DFT results

Formula, Space group, System, Theory, Remark, Result
CFC(O)O* dissociation to CC(O)O* + F* at the (211) surface of rhodium, -, -, RPBE//rev-vdW-DF2, -, energy barrier for the surface reaction from the adsorbed initial state 0.51 eV
one oxygen atom introduced into the amorphous Ir₄₅Ta₅₅ structure, -, "in one cell, at the highest saddle of the easiest endless path, with nearby atoms Ta 2.01, Ta 2.04, Ta 2.12, Ir 2.21 Å away", DFT (r2SCAN), a learned potential made the glass, Bader charge QB of oxygen -1.25 e; approx. partial volume V_O 8.1 Å3; displacement of the most displaced host atom (Ta) 0.49 Å
atomic O adsorbed on α-cristobalite SiO2(101) with 4.9 Si-CH3 per nm², -, "coverage 0.61 per nm², reacted: CH3O (with CH3 from the surface, on Si)", rev-vdW-DF2//r2SCAN+rVV10, not checked against measurements; other products may be lower, "reactive chemisorption energy, gas-phase reference (negative = exothermic) -5.58 eV"
pristine Ru(0001), -, "reaction MoO2Cl2 → MoOCl2* + O* at a full inhibitor layer of trimethoxy(propyl)silane (bound by Si(nPr)(OMe)3 → SiC6H15O3* + ½ H2; 1.9 per nm²), lateral cell area: 1.57 nm²", r2SCAN+rVV10, "the inhibitors move aside, over an unknown barrier", Bader charge of the reacting Ru atom at the transition state 0.10 e; Bader charge of the reacting Mo atom at the transition state 1.65 e; Bader charge of the reacting O atom at the transition state -1.02 e
sp²-bonded amorphous BN, -, "one H2 molecule, site of lowest insertion energy in one supercell, nearest atom of the unperturbed glass 2.99 Å from its center, tightest contact H–B 2.95 Å, thermal motion neglected", r2SCAN+rVV10, "the glass is a bond-switching model; for the intact gas, which may also react with the glass", q_Bader(molecule) 0.00 e; molecular bond length 0.749 Å; maximum host-atom displacement 0.01 Å; energy cost of deforming the glass 0.00 eV
zinc-blende GaSb, F-43m, "interstitial Mg, in the growth that favours it most, with chemical potentials relative to the elements of -0.54 eV for Mg", r2SCAN+rVV10 with HSE06 band edges + a hydrogenic model with r2SCAN's band mass, an unsure finite-size correction; a lower state may be missing; not checked against measurements, energy of formation for net charge +1 with the electron chemical potential at the VBM 1.62 eV; energy of formation for net charge 0 with the electron chemical potential at the VBM 2.50 eV
non-crystalline InGaZnO₄ formed by cooling at 270 kelvin per picosecond, -, "O atom (bonded to 2 In and 1 Ga; 3.13 Å from the defect) at an O vacancy holding one H (charge +1; as H on metal; the missing O was bonded to 2 In, 1 Ga and 1 Zn; nearest metals In at 2.0 Å, Zn at 2.2 Å, In at 2.8 Å, Ga at 3.3 Å and Ga at 3.5 Å)", HSE06 on r2SCAN geometries, such values missed their lab check; a learned potential made the glass; includes a lasting rearrangement of the glass, ¹⁷O quadrupole coupling constant (C_Q) 6.48 MHz
free pair of neutral aluminum and titanium atoms, -, "energies in the center-of-mass system, collision at zero impact parameter, lowest state found", scalar-relativistic PBE0, not checked against measurements, minimum approach distance at an energy of 1000 eV 0.4281 Å; minimum approach distance at an energy of 3000 eV 0.2737 Å
"Cl-terminated Si(100)-(2×1), one Cl per surface dimer atom", -, "reaction Cl* + SiMe3(NMe2) → NMe2* + SiMe3Cl (SiMe3(NMe2) = (dimethylamino)trimethylsilane), lateral cell area: 1.18 nm²", r2SCAN+rVV10, this method missed its lab check on barriers; a higher saddle may lie on the way, activation energy Ea referenced to the adsorbed state 1.86 eV; ΔETS (vs. separated reactants) 1.40 eV
CH₂ on Si-terminated tetragonal WSi₂(112), -, -, rev-vdW-DF2, the surface itself rearranges, net charge of the adsorbed species by Bader analysis -1.22 e; work function shift on adsorption at 1 adsorbate per 1.24 nm² -0.20 eV; harmonic ν_max of the adsorbate 3009 cm-1
regular Al-O bond near the a-Al₂O₃/a-InGaZn₄O₇ interface, -, "1.3 Å into the amorphous Al2O3 from interface 2, total charge 0, reaction: among the atoms of Al-O + HF, a step that breaks Ga-O, In-O, Zn-F, Zn-O, O-Al, O-H, Al-O and Al-O and forms In-O, Zn-O, O-Al, O-H, O-Al, Al-O, Al-F and Al-F", HISS, one path at one site in one model; not checked against measurements, "initial-state energy, EIS, with the lone neutral site and HF in the gas phase as the energy zero -0.02 eV; energy change from the isolated neutral site and gaseous HF to the final state 0.55 eV"
bare Mo(110), -, "Ti atom (in ClTi; bonded to Cl, and to 4 Mo of the surface) of the adsorbed product of the step TiCl2* → TiCl* + Cl* (earlier: TiCl4 dissociates at its bond to Cl, then the fragment gives Cl to the face), coverage 0.89 per nm²", PBEsol ΔSCF on r2SCAN+rVV10 geometries, "its lab check passed, but had no case like this; its calibration, in a metal, may not carry over; the product may have lower forms; less sure for a transition metal in a compound", Fermi-referenced Ti 2p3/2 XPS binding energy calibrated to a single measured peak 453.87 eV
Ta-O hydrolysis step in acidic wet etching of Ta₂O₅ (modeled by the TaO(OH)₂-OTaO(OH)₂ cluster) with aqueous H₃O⁺, -, "extra explicit H2O: 3, etchant: 1 mol/L, reaction type: hydrolysis", r2SCAN-D4/SMD//B3LYP-D4, "this method missed its lab check; the metal has fewer neighbors than in many solids, so may react far more easily than its film; the metal may hold too few waters; ωB97M-V's barriers on metals are below measured ones; forms with a further bridge, which can be much lower, were left out", largest free energy barrier at 25 °C measured from the reactants or any preceding minimum 75.4 kJ mol⁻¹; log10 of the Eyring rate constant per bond (s⁻¹) at 25 °C and 1 M etchant -0.4
a Si dangling bond (backed by two C and one N) near the interface of nitrided SiO2 on 4H-SiC(11-20), -, "0.6 Å into the 4H-SiC from interface 1, total charge 0, reaction: Si• + HF → Si-F + H", HISS + transition-state theory with a kT/h prefactor, one path at one site in one model; not checked against measurements, "lg(kf/s⁻¹), ZPE-corrected, at 125 °C 3.4; lg(kf/s⁻¹), ZPE-corrected, at 400 °C 7.5"
amorphous oxide of In and Zn in the atomic ratio 1:1, -, "O atom (neighbours In at 2.07 Å (which has 5 O), Zn at 2.12 Å (4 O), In at 2.21 Å (6 O), In at 2.55 Å (5 O); 2.93 Å from the defect) at an O vacancy (charge +2; the missing O was bonded to 3 In; nearest metals In at 1.9 Å, In at 2.1 Å, In at 2.6 Å, Zn at 2.9 Å and Zn at 3.3 Å)", DFT (r2SCAN), "not checked against measurements; a learned potential made the glass; without the cell's charged background, about 0.2 eV higher per unit of positive charge; with the core hole its sign may differ", O 1s BE shift (initial state only) vs. mean O BE of the defect-free film 0.22 eV; defect-induced initial-state shift in the O 1s binding energy of the same atom 0.45 eV
hydroxylated monoclinic ZrO₂(-111) with 4.5 bridging OH nm⁻², -, "reaction O-H* + Ru(EtCp)2 → O-Ru(EtCp)* + EtCpH (Ru(EtCp)2 = bis(ethylcyclopentadienyl)ruthenium) at a full inhibitor layer of bis(dimethylamino)dimethylsilane (bound by SiMe2(NMe2)2 + H* → SiC4H12N* + C2H7N; 2.3 per nm²), 10 Pa gas pressure, 1.33 nm² cell", transition-state theory on r2SCAN+rVV10, "not checked against measurements; from a constrained structure, not a true saddle; the final products' energy is unknown; the reference layer relaxed to a lower form; with estimated vibrations", "log₁₀ of the net reaction rate per surface site (s⁻¹) at 150 °C, side reactions ignored -75.2; log₁₀ of the net reaction rate per surface site (s⁻¹) at 250 °C, side reactions ignored -61.2; log₁₀ of the net reaction rate per surface site (s⁻¹) at 350 °C, side reactions ignored -51.6"
subsurface interstitial H under the Al/Ir-terminated IrAl(110) surface, -, "2.0 H atoms/nm², most stable site up to 2.15 Å deep", rev-vdW-DF2, -, height of H relative to the top atomic plane of the clean surface -0.62 Å; minimum H–Ir interatomic distance 1.74 Å; minimum H–Al interatomic distance 1.94 Å; AIM atomic charge q_H -0.39 e
amorphous Si₃N₄ surface with 4.3 NH₂ nm⁻² and 4.3 NH nm⁻², -, "reaction N-H* + SiMe3Cl → N-SiMe3* + HCl (SiMe3Cl = chlorotrimethylsilane), 10 Pa gas pressure, 1.16 nm² cell", transition-state theory on HSE06-D3(BJ)//r2SCAN+rVV10, r2SCAN+rVV10 missed its lab check on sticking probabilities; its edge-sharing tetrahedra may be unusually reactive; one patch of a glass that a learned potential made; the adsorbed by-product has given its proton to another atom; the slab has a lower form, "decadic logarithm of the reverse reaction rate constant, k in s⁻¹, at 250 °C 0.9"
cubic Y2O3, Ia-3, "vacancy of Y, charge +1, spin 1, on the Y site with 6 O at a mean 2.28 Å, about C1 symmetry, nucleus: O with 3 Y at 2.28 to 2.40 Å, with the most spin", r2SCAN on HSE06 geometries, the state is in doubt, ¹⁷O quadrupole coupling constant -14.3 MHz; Voronoi spin population of the atom 0.781 electrons
3R-molybdenum disulphide, -, iron at an interstitial site, r2SCAN+rVV10 with HSE06 band edges, a lower state may be missing; a charge may not be stable, zero-phonon transition energy for hole capture by the q = 0 defect 1.13 eV; reorganisation energy λ for hole capture by a centre of charge 0 0.49 eV; full width at half maximum of the emission band at 300 K for hole capture at charge 0 0.39 eV
gas-phase dissociative ionization e⁻ + Ir(thd)(CO)2 → Ir(CO)2⁺ + thd + 2 e⁻, -, "thd: 2,2,6,6-tetramethyl-3,5-heptanedionato", ωB97M-V//ωB97X-D3(BJ), not checked against measurements; a ground state's spin is unsure, thermodynamic threshold (T = 0 K) 12.97 eV
Ge (germanium), "P6₃/mmc, hexagonal", "Bi_Ge at the (0001) I3 (T2) stacking fault, net charge +1 e", r2SCAN (VASP), -, "Bader charge on Bi at the site closest to the fault plane 0.0 e; minimum Bi–Ge separation for the site nearest the fault plane 2.691 Å; distance of the Bi atom from its nominal position when occupying the site nearest the fault plane 0.01 Å; net atomic charge of Bi from Bader analysis, far from the fault 0.0 e; minimum Bi–Ge distance far from the fault plane 2.692 Å; Bi off-site displacement (far from the fault plane) 0.01 Å"
one molybdenum atom incorporated in MnP-type RhSi at the silicon lattice site 2.6 Å below the (011) surface terminated by silicon, -, indexed with b < a < c, RPBE on rescaled rev-vdW-DF2 geometries, the same calculation in rev-vdW-DF2 missed its lab check on pure metals, "substitutional formation energy E_form (Mo supplied by solid molybdenum, Si removed to solid silicon) 2.74 eV"
solid NiCl₂, R-3m, etch reaction NiCl2(s) + Htfac(g) → NiCl(tfac)(g) + HCl(g) (tfac = trifluoroacetylacetonate), RPBE//r2SCAN+rVV10, only r2SCAN+rVV10 has a lab check's verdict, overall reaction energy per atom removed 0.94 eV
CuAl₂ (copper dialuminide), "I4/mcm, tetragonal", "bromine diffusing interstitially, direction of minimum diffusivity, lying in the (001) plane", r2SCAN + harmonic transition-state theory, "not checked against measurements; the small cell strains the interstitial, raising its energy; the small cell strains the saddle, raising its energy; the whole cell distorts at a saddle, so it may depend much on the cell's size; one saddle of the network is mostly a move of host atoms, with an assumed prefactor; one hop wasn't confirmed by a DFT saddle, so a barrier may be higher; most of the impurity would be trapped at vacancies, so a measured diffusivity would be lower", log₁₀ D (D in m²/s) at 100 °C -33.2; log₁₀ D (D in m²/s) at 400 °C -20.9; log₁₀ D (D in m²/s) at 800 °C -15.3; Arrhenius activation energy Ea of diffusion at 400 °C 2.03 eV; log₁₀[D₀/(m² s⁻¹)] at 400 °C -5.7
4H-SiC, P63mc, "Ni on Si's site, on the hexagonal site of Si, net spin 1 μB at charge +1 and 2 μB at charge 0", HISS, this method missed its lab check, (1+/0) donor level above the valence band 0.46 eV; (1+/0) donor level below the conduction band 3.23 eV
"aqueous-phase reaction of HF, aided by H₃O⁺, with the silicon nitride model compound Si(NH₂)₂(OH)-NH₂ to break the Si–N bond", -, "3 additional explicit water molecules, 1 M preassociated etchant, associative pathway", LC-ωPBE-D3(BJ)/SMD//B3LYP-D4, "this method missed its lab check; another path, with a much lower barrier, may be taken instead; ωB97M-V's Si-N barriers are far below those from measured etch rates", largest free energy barrier at 25 °C measured from the reactants or any preceding minimum 53.3 kJ mol⁻¹; log10 of the Eyring rate constant per bond (s⁻¹) at 25 °C and 1 M preassociated etchant 3.5
wurtzite AlN with Be on 16.7% of the cation sites and Zr on 16.7% of the cation sites, -, "stress-free, one quasi-random Al32Be8Zr8N48 cell, single domain", DFT (r2SCAN), not checked against measurements, stiffness coefficient C11 300 GPa; stiffness coefficient C12 133 GPa; stiffness coefficient C13 126 GPa; stiffness coefficient C33 270 GPa; stiffness coefficient C44 106 GPa
AlBr adsorbed on W(110), -, -, detailed balance with unit sticking on r2SCAN+rVV10//rev-vdW-DF2, the same calculation in rev-vdW-DF2 missed its lab check on binding energies, "desorption rate constant at 200 °C, log10(k/s⁻¹) -19.6; desorption rate constant at 300 °C, log10(k/s⁻¹) -13.5; desorption rate constant at 400 °C, log10(k/s⁻¹) -9.2"
Ruddlesden-Popper Sr3Hf2O7, -, "(001) film at +2% biaxial strain, space group Cmc21", DD-PBE0 on r2SCAN+rVV10 geometries, not checked against measurements, calculated band-gap energy 6.18 eV
L12 Al3Sc, Pm-3m, Rh on Al's site, DFT (r2SCAN), not checked against measurements, "relaxation volume ΔV_rel -2.8 Å3; minimum dE_f/dε over defect orientations for biaxial tensile strain in the (001) plane 5 meV/%; maximum dE_f/dε over defect orientations for biaxial tensile strain in the (001) plane 37 meV/%; lowest slope of formation energy vs. tensile strain among defect orientations, uniaxial stress along [100] 2 meV/%; strain derivative of the defect formation energy for uniaxial stress along [100] (tensile strain positive), maximum over defect orientations 28 meV/%"
free pair of neutral neon and iodine atoms, -, "zero of energy at infinitely separated atoms, lowest electronic state obtained", scalar-relativistic ωB97M-V, not checked against measurements, interatomic potential at 1.8 Å 4.308 eV; interatomic potential at 2 Å 2.152 eV; interatomic potential at 2.2 Å 1.047 eV; interatomic potential at 2.4 Å 0.491 eV; interatomic potential at 2.6 Å 0.216 eV; interatomic potential at 2.8 Å 0.085 eV